Calculated properties

## SnZnCu2SSe3 (P1, No. 1)
r2SCAN meta-GGA results
maximum first-shell bond length around zinc: 2.471 Å

## ordered Mg0.5Zn0.5O (Cm, No. 8), biaxially strained by -0.8% in the (001) plane
r2SCAN meta-GGA results
maximum first-shell bond length around zinc: 1.994 Å
out-of-plane strain normal to (001): 0.838 %

## ordered Mg0.5Zn0.5Te (Pmn2_1, No. 31)
HSE06 hybrid DFT results
maximum first-shell bond length around zinc: 2.685 Å

## Al8Au2PdZnY4 (Cm, No. 8), -1.5% strain applied along the [001] axis
r2SCAN meta-GGA results
maximum first-shell bond length around zinc: 3.067 Å
avg. transverse strain ε_T: 0.370 %